Computed values

HISS predicts that vacant O site near the boundary between SiO₂ and GaN(11̄00) (4.3 Å into the amorphous SiO2 from interface 2, at a site bonded to 2 Si) (remark: one site in one model; a metastable level in HSE06; the same calculation in HSE06 missed its lab check) has a transition level above valence band of GaN (+1/0) of 2.20 eV.

LAK ΔSCF on r2SCAN geometries gives an O atom (of a hydroxyl; neighbours Zn at 2.00 Å (which has 3 O), Zn at 2.04 Å (5 O); H at 0.968 Å; 0.97 Å from the defect) at interstitial H (charge -1; as a hydroxyl; nearest metals Zn at 2.5 Å, Zn at 2.5 Å, Zn at 3.2 Å, Ga at 3.6 Å and In at 3.6 Å) in amorphous InGaZnO4 of low density (4.75 g/cm³) (remark: a learned potential made the glass; metals trap two of the electrons, and in HSE06 such forms are almost never as stable as charge +1; without the cell's charged background, about 0.2 eV higher per unit of positive charge) a core-level O 1s binding-energy shift (relative to its element's mean in the defect-free film) of 0.38 eV.

r2SCAN+rVV10 gives the reaction Si-O + CH3OH → Si-OCH3 + H-O of one molecule with one Si-O bond in amorphous SiO2 (at one 1.63 Å bond picked for a low transition state, with the attacked Si bonded to 4 O, and the leaving O to 2 Si at an angle of 125° to the bond, with the molecule beside it, before it reacts) (remark: a learned potential made the glass) a distance from the attacked Si to the leaving O of 1.70 Å, a distance from the attacked Si to the molecule's O of 1.90 Å, a distance from the molecule's O to the transferred H of 0.97 Å and a distance from the leaving O to the transferred H of 2.02 Å.

scalar-relativistic Hartree-Fock gives an isolated pair of neutral Cr and Mn atoms (lowest electronic state found, head-on collision, by centre-of-mass energy) (remark: not checked against measurements) a distance of closest approach (at 3 eV) of 1.961 Å, a distance of closest approach (at 10 eV) of 1.529 Å, a distance of closest approach (at 30 eV) of 1.180 Å, a distance of closest approach (at 100 eV) of 0.896 Å, a distance of closest approach (at 300 eV) of 0.691 Å and a distance of closest approach (at 1000 eV) of 0.510 Å.

rev-vdW-DF2//r2SCAN+rVV10 predicts that the reaction [C4H10O3P]H* + HfCl4 → [C4H10O3P]HfCl3* + HCl at a full inhibitor layer of butylphosphonic acid (bound by BuPO3H2 + OH* → PC4H10O3* + H2O; 3.3 per nm²) on amorphous HfO₂ with 6.7×10¹⁴ OH/cm² (1.19 nm² cell) (remark: not checked against measurements; an unconfirmed saddle; one patch of a glass that a learned potential made) has a transition-state energy (relative to the separated reactants) of -0.47 eV and an activation barrier (from the adsorbed state) of 0.47 eV.

r2SCAN meta-GGA gives the bcc Mo(001) / fcc Rh(001) junction (listed from the bottom up, matched at 10:13 surface cells, strained by up to 1.4%, each crystal's close-packed rows turned from the last one's by 15°) (remark: an idealized interface) an interlayer spacing (between the lower Mo and the upper Rh) of 1.37 Å and a shortest Mo-Rh distance (between the lower Mo and the upper Rh) of 2.51 Å.

HSE06 hybrid DFT gives interstitial Ir in 4H-SiC [P63mc] (in its lowest form at each charge) (remark: not checked against measurements) a transition level above the valence band top at a hydrostatic volume change of -1.5% (0/-1) of 1.899 eV, a transition level above the valence band top at a hydrostatic volume change of +1.5% (0/-1) of 1.944 eV, a transition level above the valence band top at +2% biaxial strain in the (001) plane (0/-1) of 2.038 eV, a transition level above the valence band top at -1% strain under uniaxial stress along [100] in the most favourable orientation (0/-1) of 1.797 eV and a transition level above the valence band top at +1% strain under uniaxial stress along [100] in the most favourable orientation (0/-1) of 1.965 eV.

harmonic transition-state theory on RPBE//rev-vdW-DF2 gives AlHI₂* → AlI₂* + H* on Mo(110) (remark: no saddle, as the path falls straight to the products; a reactant or product has no intact minimum; further bonds break past the saddle) a log10 of the reaction probability per collision from the gas (300 °C) of 0.0.

scalar-relativistic LDA predicts that the boron–tin neutral-atom pair in isolation (lowest electronic state found, relative to the separate atoms) (remark: not checked against measurements) has an interaction energy (0.125 Å apart) of 11350.6 eV, an interaction energy (0.15 Å apart) of 8271.4 eV, an interaction energy (0.2 Å apart) of 4872.9 eV, an interaction energy (0.25 Å apart) of 3065.3 eV, an interaction energy (0.3 Å apart) of 2013.1 eV and an interaction energy (0.35 Å apart) of 1381.3 eV.

HISS gives substitutional C on the O site near the a-SiO₂/a-InGaZnO₄ interface, model 2 (1.7 Å into the amorphous SiO2 from interface 1) (remark: one site in one model; the same calculation in HSE06 missed its lab check) a transition level above valence band of amorphous InGaZnO4 (+2/+1) of 2.20 eV.

r2SCAN on r2SCAN+rVV10 geometries predicts that intact adsorbed SiH2I2 on adsorbate-free CoSi₂(111) cut to expose an intact Si-Co-Si sandwich layer (coverage 0.91 per nm²) (remark: at best metastable, as a reacted form is lower) has a work function with the adsorbate of 4.45 eV.

r2SCAN molecular dynamics gives one impact of a neutral 14.3 eV Xe atom on pristine platinum (111) surface (incident at 45° from the normal, on a line that passes 0.88 Å from Pt at the top and 1.29 Å from Pt at the top, slab at 0 K, depths below the host's highest atom, negative above it) (remark: one trajectory, not a mean) a distance from the projectile to its nearest atom (at 88.2 fs) of 1.96 Å, a distance from the projectile to its nearest atom (at 96.3 fs) of 2.10 Å, a distance from the projectile to its nearest atom (at 142.2 fs) of 3.02 Å, a distance from the projectile to its nearest atom (at 185.2 fs) of 3.38 Å, a distance from the projectile to its nearest atom (at 206.6 fs) of 3.73 Å and a distance from the projectile to its nearest atom (at 249.8 fs) of 4.67 Å.

DFT-LDA gives polar orthorhombic (Pca21) HfO₂ with Nd on 6.25% of the cation sites and compensating vacancies on 1.56% of the O sites ((111) film at +2% biaxial strain, one quasi-random Hf30Nd2O63 cell) (remark: not checked against measurements) a lattice constant a of 5.245 Å, a lattice constant b of 5.043 Å and a lattice constant c of 5.068 Å.

optB88-vdW//r2SCAN+rVV10 gives the reaction OctPO3H2 → C8H18O3P* + H* (by O-H scission; OctPO3H2 = octylphosphonic acid) on clean (0001) surface of ruthenium (1.57 nm² cell) (remark: not checked against measurements) a reaction energy (from the separated reactants to the adsorbed products) of -2.87 eV.

CCSD(T)//ωB97X-D3(BJ) predicts that electron-impact cracking of Al(SiCl₃)Cl₂ gas to AlCl₂⁺ + SiCl₃ + 2e⁻ (remark: not checked against measurements) has a thermochemical threshold energy at 0 K of 10.88 eV.

ωB97M-V/C-PCM//B3LYP-D4 predicts that the aqueous cleavage of the Si-O bond of Si(OH)-O at a corner of the prism Si6O9, on the edge between its two triangles, whose other corners bear H (a cluster model of SiO2) by HF2⁻ (3 further explicit waters, etchant at 1 mol/L, an alternative to the lowest path found, associative path) (remark: this method missed its lab check) has a Gibbs energy barrier at 25 °C (largest rise from the reactants or any minimum reached first) of 63.5 kJ/mol.

transition-state theory on ωB97M-V//r2SCAN+rVV10 predicts that the reaction SiHCl(g) + H* → SiH2Cl* (insertion in a surface bond) at a surface Ge atom next to Ge on H-covered Si(001)-2×1 (2.36 nm² cell) (remark: not checked against measurements; a lower path may exist) has a log10 of the rate constant of crossing the barrier in s⁻¹ (from the adsorbed state, 800 °C) of 11.6 and a log10 of the rate constant of crossing the barrier in s⁻¹ (from the adsorbed state, 1000 °C) of 11.8.

HSE06 hybrid DFT predicts that one Cl atom replacing one O atom in amorphous In-Ga-Zn oxide (In:Ga:Zn atomic ratio 1:1:4) (at an O site originally bonded to Ga at 1.82 Å, Zn at 1.90 Å, Zn at 1.94 Å, Fermi level at the conduction band minimum, against ½Cl2 and ½O2) (remark: a learned potential made the glass; not checked against measurements; one site in one model) has a formation energy (charge +1) of 1.67 eV and a formation energy (charge -1) of 2.38 eV.

HSE06 ΔSCF on r2SCAN+rVV10 geometries predicts that a Cl atom (in C3H7Cl2Si; bonded to Si; accepting an H bond from O; one of 2 alike) of the adsorbed product of the step O-H* + Si(nPr)Cl3 → O-Si(nPr)Cl2* + HCl on (0001)-oriented α-Al₂O₃ with its surface hydroxylated to 15.3 bridging OH per nm² (coverage 0.73 per nm²) (remark: its lab check passed, but had no case like this; the product may have lower forms) has a core-level Cl 2p3/2 binding energy (from the vacuum level of the adsorbate-free surface, calibrated to one measured line) of 203.91 eV.

HSE06 on r2SCAN geometries predicts that a Ga atom (bonded to 5 O; 2.85 Å from the defect) at interstitial H (charge +1; as a hydroxyl; nearest metals Ga at 2.2 Å, Ga at 2.3 Å, Ga at 2.6 Å, Ga at 2.9 Å and Ga at 2.9 Å) in Ga₂O₃ in the amorphous state (remark: such values missed their lab check; a learned potential made the glass; includes a lasting rearrangement of the glass) has a quadrupole coupling C_Q of ⁷¹Ga of -7.2 MHz.

CCSD(T)//ωB97X-D3(BJ) predicts that the gas-phase ion-pair formation e⁻ + GeMe(OH) → Ge(OH)⁺ + CH3⁻ + e⁻ (remark: not checked against measurements) has a thermochemical threshold energy at 0 K of 9.61 eV.

r2SCAN-D4//ωB97X-D3(BJ) gives gaseous MoCl(CO) (name: carbonylchloromolybdenum) (remark: not checked against measurements; an electronic state is unsure) a vertical electron affinity of 1.15 eV.

r2SCAN+rVV10 predicts that layered hexagonal Al₀.₆₇Sc₀.₃₃N alloyed with Mg and Ti (8.33% and 8.33% of the cation sublattice, respectively), flat layers imposed (stress-free, one quasi-random Al24Sc16Ti4Mg4N48 cell) (remark: not checked against measurements) has a lattice constant a of 3.466 Å and a lattice constant c of 4.309 Å.

TASK on r2SCAN geometries gives P-4m2 Si₃Ge containing P_Ge substitutional defects at 2.5×10²⁰ cm⁻³ (2.08% of all Ge sites) (ordered alloy, periodic array of neutral dopants, at the undoped r2SCAN lattice, no spin-orbit coupling) (remark: not checked against measurements) a dopant scattering potential for electrons (rms matrix element times cell volume, between states 0.38 Å⁻¹ apart and 0.18 eV from the band edge) of 69 eV Å³.